Calculated properties

With transition-state theory on r2SCAN+rVV10, we obtain for the reaction Ru(tmm)(CO)3 → Ru(tmm)(CO)2* + CO (Ru(tmm)(CO)3 = tricarbonyl(trimethylenemethane)ruthenium) at a full inhibitor layer of pivalic acid (bound by tBuCOOH + OH* → C5H9O2* + H2O; 2.8 per nm²), less one molecule per cell, on amorphous SiO2 with 4.1 OH per nm² (1.45 nm² cell, gas at 10 Pa) (remark: not checked against measurements; one patch of a glass that a learned potential made; the slab has a lower form; with estimated vibrations) a log10(ν / s⁻¹) of the reaction out of the adsorbed state at 250 °C of 11.9 and a log10 of the forward rate constant from the adsorbed state (s⁻¹) at 250 °C of -5.8. With transition-state theory on r2SCAN+rVV10, we obtain for the reaction [C5H14NSi]* + HfCp2Cl2 → Cl* + [C5H14NSi]Hf(C5H5)2Cl* (HfCp2Cl2 = dichlorobis(cyclopentadienyl)hafnium) at a full inhibitor layer of (dimethylamino)trimethylsilane (bound by SiMe3(NMe2) → SiC5H14N* + ½ H2; 1.9 per nm²) on clean (0001) surface of ruthenium (lateral cell area 1.57 nm², under 10 Pa of gas) (remark: not checked against measurements; an unconfirmed saddle; with estimated vibrations) a log10(ν / s⁻¹) of the reaction out of the adsorbed state at 250 °C of 11.6 and a log10 of the forward rate constant from the adsorbed state (s⁻¹) at 250 °C of -1.3. Calculations on the reaction Si-H* + SiMe3(NMe2) → Si-SiMe3* + HNMe2 (SiMe3(NMe2) = (dimethylamino)trimethylsilane) on β-Si₃N₄(0001) functionalized with Si-H (6.0 nm⁻²) and NH (6.0 nm⁻²) (lateral cell area 1.50 nm², under 10 Pa of gas) with transition-state theory on r2SCAN+rVV10 (remark: this method missed its lab check on sticking probabilities; with estimated vibrations) yield a log10(ν / s⁻¹) of the reaction out of the adsorbed state at 250 °C of 8.7 and a log10 of the forward rate constant from the adsorbed state (s⁻¹) at 250 °C of -15.0. Calculations on the reaction HfCp(NMe2)3 → Hf(C5H5)(NMe2)2* + NMe2* (HfCp(NMe2)3 = (cyclopentadienyl)tris(dimethylamido)hafnium) at a full inhibitor layer of butyl(dimethylamino)dimethylsilane (bound by SiMe2(nBu)(NMe2) → SiC8H20N* + ½ H2; 2.0 per nm²) on clean (110) surface of tungsten (lateral cell area 1.48 nm², under 10 Pa of gas) with transition-state theory on r2SCAN+rVV10 (remark: not checked against measurements; from a constrained structure, not a true saddle; with estimated vibrations) yield a log10(ν / s⁻¹) of the reaction out of the adsorbed state at 250 °C of 8.2 and a log10 of the forward rate constant from the adsorbed state (s⁻¹) at 250 °C of -32.3. Calculations on the reaction Ru(tmm)(CO)3 → Ru(tmm)(CO)2* + CO* (Ru(tmm)(CO)3 = tricarbonyl(trimethylenemethane)ruthenium) at a full inhibitor layer of hexanethiol (bound by HexSH → C6H13S* + ½ H2; 5.6 per nm²) on clean (100)-oriented TiN surface (lateral cell area 1.78 nm², under 10 Pa of gas) with transition-state theory on r2SCAN+rVV10 (remark: not checked against measurements; from a constrained structure, not a true saddle; its electronic state is in doubt; other bonds change too; with estimated vibrations) yield a log10(ν / s⁻¹) of the reaction out of the adsorbed state at 250 °C of 11.3 and a log10 of the forward rate constant from the adsorbed state (s⁻¹) at 250 °C of -57.5. With transition-state theory on r2SCAN+rVV10, we obtain for the reaction aniline → NHPh* + H* (by N-H scission) on a-Al₂O₃ slab with 7.2 surface OH per nm² (lateral cell area 1.11 nm², under 10 Pa of gas) (remark: this method missed its lab check on sticking probabilities; one patch of a glass that a learned potential made; other bonds change too; the slab has a lower form; with estimated vibrations) a log10(ν / s⁻¹) of the reaction out of the adsorbed state at 250 °C of 12.6 and a log10 of the forward rate constant from the adsorbed state (s⁻¹) at 250 °C of 1.1.